MACE-MPA-0 (machine-learned potential) run on CoGeNiSi (Pmn21, no. 31), (010) surface, 10.6-Å-thick slab finished: surface energy σ = 1.68 J/m2
PET-OMAD-S (machine-learned potential) run on HfN3TaTi (P3m1, no. 156), (11-20) surface, 6.1-Å-thick slab finished: surface energy σ = 2.64 J/m2
GGA-PBE run on InAlPSb (P3m1), (11-20) surface, 8.5 Å film finished: surface energy σ = 0.22 J/m2
GGA-PBE run on β-Sn, (101) surface, 14.2-Å-thick slab finished: surface energy σ = 0.37 J/m2; vs observed: Sn (I41/amd): mean surface energy 0.685 J/m² (solid-vapour, at the melting point)
r²SCAN run on MnP-type CrP (Pnma), (010) surface, 7.5 Å film (remark: doubtful) finished: surface energy σ = 2.27 J/m2
GGA-PBEsol run on PtSnS (P213), (001) surface, 6.1 Å film finished: surface energy σ = 0.56 J/m2
DFT-LDA run on AsGaInN (R3m, no. 160), (11-20) surface, 3.8-Å-thick slab finished: surface energy σ = 0.68 J/m2
r²SCAN run on AlBSb2 (R3m, no. 160), (11-20) surface, 6.0-Å-thick slab finished: surface energy σ = 0.48 J/m2
GGA-PBEsol run on ε-NTa (P-62m, no. 189), (10-10) surface, 6.0-Å-thick slab finished: surface energy σ = 3.70 J/m2
DFT-LDA run on Al4CuIr (I422, no. 97), (100) surface, 9.1-Å-thick slab (remark: doubtful: it includes the strain energy of another functional's geometry) finished: surface energy σ = 1.67 J/m2
GGA-PBE run on rock-salt SnTe (Fm-3m), (001) surface, 6.3 Å film (remark: doubtful: it includes the strain energy of another functional's geometry) finished: surface energy σ = 0.11 J/m2
WC run on AgSeSnTe (R3m, no. 160), (11-20) surface, 8.4-Å-thick slab (remark: doubtful: it includes the strain energy of another functional's geometry) finished: surface energy σ = 0.50 J/m2